DFT results

compound & space group & system & method & remark & result \\
\hline
V_O in amorphous In-Ga-Zn-O (In:Ga:Zn = 2:3:1 at. ratio) & - & 174-atom cell, configuration 7, Fermi energy at the conduction band edge, ½O2 reference & DD-PBE0 & a learned potential made the glass; not checked against measurements & formation energy of the most favorable site in the +2 charge state 2.86 eV; formation energy of the most favorable site in the 0 charge state 2.59 eV \\
monoclinic HfO2(-111) hydroxylated to 2.3 bridged and 2.3 terminal OH groups/nm² & - & surface O atom (bonded to 2 Hf, and to Ti of the adsorbate; 0.6 Å below the adsorbate-free surface's top heavy atom) beside intact adsorbed TiCl4, coverage 0.76 × 10¹⁴ cm⁻² & PBEsol ΔSCF on r2SCAN+rVV10 geometries & its lab check passed, but had no case like this; a bond of the surface opens & O 1s core-level binding energy (CLBE, from the surface's pre-adsorption vacuum level, aligned to one measured peak) 536.15 eV; O 1s core-level shift with respect to the substrate line 0.81 eV \\
amorphous Si3N4 surface with 4.3 NH2 nm⁻² and 4.3 NH nm⁻² & - & tetrakis(dimethylamido)hafnium adsorbed on a full inhibitor layer of butanoic acid (bound by nPrCOOH + NH2* → C4H7O2* + NH3; 4.3 per nm²), less one molecule per cell,, supercell area 1.16 nm², p_gas = 10 Pa & transition-state theory on ωB97M-V//r2SCAN+rVV10 & not checked against measurements; one patch of a glass that a learned potential made; the slab has a lower form; with estimated vibrations & base-10 logarithm of the equilibrium fractional coverage of the intact adsorbate at 250 °C, without reactions -8.1 \\
Ge(100)-(2×1):H,OH (one of each per dimer, OH at the same end of every dimer in a row) & - & band of the Ge-O stretch of OH bonded to Ge (one mode per cell) at the reacting site before the step O-H* + MoO2Cl2 → O-MoO2Cl* + HCl, cell area 1.3 nm² & rev-vdW-DF2 & not checked against measurements & infrared band strength per cell for out-of-plane polarisation 28 km/mol \\
loss of one O atom from adsorbed CH3O to the Ru(0001) surface, leaving CH3* and O* & - & - & harmonic transition-state theory on r2SCAN+rVV10//rev-vdW-DF2 & the same calculation in rev-vdW-DF2 missed its lab check on barriers & log₁₀ of the forward rate constant k_f (s⁻¹) at 200 °C -0.4; log₁₀ of the forward rate constant k_f (s⁻¹) at 300 °C 2.0; log₁₀ of the forward rate constant k_f (s⁻¹) at 400 °C 3.6; log10 of the reverse rate coefficient in s⁻¹ per surface site at 300 °C, for unit coverages of the reacting species -8.8 \\
6.25 cat% Sr-doped t-HfO2 (P42/nmc) with charge-compensating vacancies on 3.12% of the oxygen sites and dopants filling, one after another, neighboring cation layers normal to the polar-phase b axis & - & fully relaxed Hf30Sr2O62 supercell & LDA & not checked against measurements; the tetragonal cell is distorted, and is tetragonal only on average & calculated band gap (counting any defect levels) 3.85 eV \\
zinc-blende GaSb & No. 216 & Sn_Ga, under the most favourable growth conditions for the dopant, Δμ_Sn = -0.01 eV and Δμ_Ga = -0.42 eV relative to the elemental phases & r2SCAN+rVV10 with HSE06 band edges + a hydrogenic model with r2SCAN's band mass & an unsure finite-size correction; not checked against measurements & formation energy (charge 0, Fermi level at VBM) 0.81 eV \\
Al7N8Sc & No. 8 & Hf_Sc, ordered alloy & DD-RSH-CAM & a lower state may be missing; a further charge may be stable; this method missed its lab check & maximum stable charge state, q_max 1 e \\